First-principles data

compound  symmetry  case  theory  formation energy of the defect with the Fermi level at mid-gap, under growth conditions that favour it [eV]
Cu2SeSiTe2  Cmc21  H interstitial  the study of a defect (r²SCAN+rVV10, against HSE06's band edges)  1.13
Mg3ZnO4  P4/mmm  Cr on Mg's site  the study of a defect (r²SCAN, against HSE06's band edges)  -0.03
lithium copper iodide (Li2CuI3)  Cmc21  I-site Te  the study of a defect (r²SCAN+rVV10, against HSE06's band edges)  0.67
SrCu2SiSe4  I-42m  interstitial H  the study of a defect (r²SCAN+rVV10, against HSE06's band edges)  1.21
Ag2SiTe4Zn  I-4  H interstitial  the study of a defect (r²SCAN, against HSE06's band edges)  1.64
cadmium beryllium telluride (Cd2Be5Te7)  I-4m2  H interstitial  the study of a defect (r²SCAN+rVV10, against HSE06's band edges)  1.47
Al2CdP4Si  Pmn21  Cd-site Na  the study of a defect (r²SCAN+rVV10, against HSE06's band edges)  0.98
magnesium cadmium sulfide (Mg5CdS6)  C2/m  S-site P  the study of a defect (r²SCAN, against HSE06's band edges, with one trapped carrier's self-interaction removed)  1.45